Calculated properties

GeLi2Te4Zn (I-42m)
functional: rSCAN
remark: doubtful: it includes the strain energy of another functional's geometry
formation energy: -0.6 eV per atom

Fe3Mn (Pm-3m)
functional: PBEsol
remark: doubtful
average volume per atom: 10 Å³/atom